Simulation summary

a-InGaZnO4 (cooling rate 3 K/ps), In atom (bonded to 6 O at 2.07 to 2.30 Å), defect-free, quenched sample 7 / LAK on r2SCAN geometries (remark: such values missed their lab check, which had only other elements; a learned potential made the glass) / ¹¹⁵In nuclear quadrupole coupling constant (C_Q): -152 MHz